Computed values

We ran rev-vdW-DF2 on SiH<sub>3</sub>SiH<sub>2</sub>SiH<sub>2</sub>/NiSi(010) (Ni/Si-terminated, axis convention b < a < c) (remark: an adsorbate has partly split) and found that its longest Si-Si bond length within the adsorbate is 2.79 Å.